Computed values

hexagonal La2O3, Ge substituting for La next to Ge substituting for La (Ge_La–Ge_La), charge -1, spin 1/2, about C1 symmetry, nucleus: La with 7 O at 2.33 to 2.88 Å, 3.81 Å from the atom with the most spin / HSE (remark: this charge is never the stable one; the isotropic part lacks core polarization) / ¹³⁹La isotropic hyperfine coupling constant: 45.3 MHz / b(¹³⁹La) (A∥ = a_iso + 2b): 2.97 MHz